DFT results

1. Fe2AsP (P21/m), (101) surface: PBEsol γ_surf 1.63 J m-2
2. FeV(001) slab (I4/mcm, No. 140): PBEsol (remark: perhaps lowered by a distortion) γ_surf 2.57 J m-2
3. Br4H3Tl(12-32) slab (R-3c, No. 167): r2SCAN+rVV10 γ_surf 0.18 J m-2
4. CSn2V6(10-10) slab (P-3m1, No. 164): PBEsol γ_surf 1.65 J m-2
5. K2NiF4-type Ca2GeO4(001) slab: r2SCAN γ_surf 0.99 J m-2
6. Ni4Pd3Cu (P4mm), (100) surface: r2SCAN γ_surf 1.93 J m-2
7. Fe3Ta(001) slab (Cmcm, No. 63): r2SCAN γ_surf 2.62 J m-2
8. Mo4Nb2W3(01-12) slab (P-3m1, No. 164): r2SCAN γ_surf 3.59 J m-2
9. FeNaO2(10-11) slab (P31c, No. 159): r2SCAN (remark: may be polar) γ_surf 0.80 J m-2
10. chalcopyrite InLiTe2(101) slab: r2SCAN γ_surf 0.36 J m-2
11. GaGeMn2(103) slab (P4/mmm, No. 123): r2SCAN γ_surf 1.10 J m-2
12. Cr3Si-type Nb3Si(321) slab: r2SCAN γ_surf 2.21 J m-2
13. Co9NbTa2(01-12) slab (R-3m, No. 166): r2SCAN γ_surf 2.62 J m-2
14. Li8Ni6O15Zn2(110) slab (I4/mmm, No. 139): r2SCAN γ_surf 1.35 J m-2
15. Ga7GeNi8(10-14) slab (R3, No. 146), nonmagnetic calculation: r2SCAN γ_surf 1.67 J m-2
16. MnMo6Ti(11-20) slab (R-3m, No. 166): PBEsol γ_surf 2.97 J m-2